First-principles data

[B3LYP-D4/C-PCM with no outer waters] aqueous [Cu(SO4)2]³⁻, linear, singlet, ligand bound by 2 sulfuryl O; ligand, in any protonation state: sulfate: bond length from Cu to the ligand's sulfuryl O = 1.875 Å